With HSEsol, we obtain for CsRbLa2O4 (P-6m2, #187) a computed minimum direct band gap of 4.405 eV.
Calculations on PoGa2Se4 (I4/m, #87) with LDA yield a computed minimum direct band gap of 1.381 eV.
With HSE06, we obtain for a CaNbO4(110) slab (P-1, #2) (7.5 Å film) a computed minimum direct band gap of 4.540 eV.
Calculations on Rb2CdF4 (I4/mmm, #139) with HSE06 yield a computed minimum direct band gap of 6.922 eV.
With HSE06, we obtain for a HgZn3STe3(11-20) slab (P3m1, #156) (6.4 Å film) a computed minimum direct band gap of 2.466 eV.
Calculations on a GaAl4As2Sb3(010) slab (Cm, #8) (6.3 Å film) with HISS+SOC yield a computed minimum direct band gap of 0.985 eV.
Calculations on Cs2Tl3Cl5 (C2/m, #12) with OFR2 yield a computed minimum direct band gap of 3.129 eV.
With r²SCAN, we obtain for a BaCaZnAs2(110) slab (Cmc21, #36) (8.4 Å film) a computed minimum direct band gap of 1.554 eV.